{"compound": "HfZr2IrAu2In3", "space_group": "Amm2", "method": "r²SCAN", "average net Bader charge per Hf atom [e]": 1.73, "average net Bader charge per Zr atom [e]": 1.66, "average net Bader charge per Ir atom [e]": -1.83, "average net Bader charge per Au atom [e]": -1.93, "average net Bader charge per In atom [e]": 0.22}
{"compound": "Heusler Rh2CuSn", "method": "r²SCAN", "computed energy gap [eV]": 0.00}
{"compound": "intermetallic La3ScGa2", "space_group": "Ibam", "method": "r²SCAN", "electronic DOS at the Fermi energy [per eV per atom]": 0.64}
{"compound": "yttrium copper arsenide (YCuAs2)", "space_group": "I4/mmm", "method": "r²SCAN", "average interband contribution to Im(ε) in the 800–2500 nm range": 14}
{"compound": "bismuth iron gallium oxide (Bi2FeGaO6)", "space_group": "P1", "method": "r²SCAN", "mean combined spin moment of each Fe atom and the polarization it induces [Bohr magnetons]": 4.87}
{"compound": "nickel cobalt chromium sulfide (NiCo3Cr8S16)", "space_group": "R3m", "method": "r²SCAN", "max. atomic-sphere spin moment ms [Bohr magnetons]": 2.71}
{"compound": "lithium silver bromide (LiAg5Br6)", "space_group": "P3m1", "method": "HSE06", "computed direct band gap [eV]": 2.26, "computed band-gap energy (incl. SOC) [eV]": 2.24}
{"compound": "potassium silver zinc chloride (KAgZnCl4)", "space_group": "P21/m", "method": "r²SCAN+rVV10 shifted to the HSE06 gap", "RI at 589 nm (along b)": 1.75, "refractive index n for 589 nm light polarised at 47° to the c axis": 1.77, "RI at 589 nm (vibration direction 31° from a)": 1.79}